Computed values

At the DFT (PBEsol) level, CoCd₂MgO₄ (Cm) shows an E_f of -1.3 eV atom⁻¹.
At the DFT (r2SCAN) level, Pb₃CGe₂ (Cm) shows an E_f of 0.7 eV atom⁻¹.